Computed values

We ran PET-MAD-S 1.6 (machine-learned potential) on MoRuAl (I4mm) and found that its lowest optical-branch frequency at the BZ center (negative for an imaginary mode) is 205.1 cm^-1.
We ran DFT (PBEsol) on NbIr3 (Pm-3m) (+2% uniaxial strain along [111]) and found that its lowest optical-branch frequency at the BZ center (negative for an imaginary mode) is 127.6 cm^-1.
We ran HSE06 hybrid DFT on MgCdSeS (Pmm2, #25) ((001) biaxial strain, ε_∥ = -2.25%, ε_⊥ = 0) and found that its lowest optical-branch frequency at the BZ center (negative for an imaginary mode) is 39.02 cm^-1.
When intermetallic SrPtAl (P-62m, #189) is calculated with PET-OMAD-S (machine-learned potential), the lowest optical-branch frequency at the BZ center (negative for an imaginary mode) is 63.64 cm^-1.
We ran DFT (PBEsol) on Pb2MnTeO6 (Fm-3m, #225) (lattice fixed to that of Ba2MnTeO6) and found that its lowest optical-branch frequency at the BZ center (negative for an imaginary mode) is -139.8 cm^-1.
When InGa2AlSb4 (indium gallium aluminum antimonide) (I-42m, #121) is calculated with r2SCAN meta-GGA, the lowest optical-branch frequency at the BZ center (negative for an imaginary mode) is 53.90 cm^-1.
We ran HISS+SOC on AgCu2VSe4 (silver copper vanadium selenide) (P-42m, #111) and found that its lowest optical-branch frequency at the BZ center (negative for an imaginary mode) is 51.48 cm^-1.
When intermetallic Pt2CdGa (P4/mmm, #123) is calculated with HSE06 hybrid DFT, the lowest optical-branch frequency at the BZ center (negative for an imaginary mode) is 61.22 cm^-1.
When beta-MoGe2 (I4/mmm) (+1.6% uniaxial strain along [001], other dimensions held) is calculated with r2SCAN meta-GGA, the lowest optical-branch frequency at the BZ center (negative for an imaginary mode) is 182.7 cm^-1.
When CaMgLa2 (Fm-3m) is calculated with BLYP, the lowest optical-branch frequency at the BZ center (negative for an imaginary mode) is 88.16 cm^-1.
When Zr2VSi2Ge (Cmmm, #65) is calculated with DFT (PBEsol), the lowest optical-branch frequency at the BZ center (negative for an imaginary mode) is -41.37 cm^-1.
We ran rVV10 on Ge3S4Se2 (C2/m) and found that its lowest optical-branch frequency at the BZ center (negative for an imaginary mode) is 54.46 cm^-1.
We ran MACE-MPA-0 (machine-learned potential) on VRuCu2 (P4/mmm) and found that its lowest optical-branch frequency at the BZ center (negative for an imaginary mode) is 114.4 cm^-1.
When intermetallic Zr6WPt (I4/mmm, #139) (at a pressure of 3 GPa) is calculated with EAM (force field) (remark: doubtful: it relaxed to a cell whose proportions differ from the given one's by over 8%), the lowest optical-branch frequency at the BZ center (negative for an imaginary mode) is 45.50 cm^-1.
We ran PET-OMat-S (machine-learned potential) on intermetallic VMoPtNi (Pmmm, #47) and found that its lowest optical-branch frequency at the BZ center (negative for an imaginary mode) is 115.2 cm^-1.
When SrClBr (R-3m, #166) is calculated with DFT (PBEsol), the lowest optical-branch frequency at the BZ center (negative for an imaginary mode) is 59.33 cm^-1, the average high-frequency dielectric constant is 3.222, the long-wavelength index of refraction (isotropic average) is 1.795 and the optical anisotropy Δn (n_e − n_o) is 0.001.